Q: What does WC give for SrAuZnGa in R3m (remark: doubtful: it includes the strain energy of another functional's geometry)?
A: The formation energy is -0.5 eV/atom.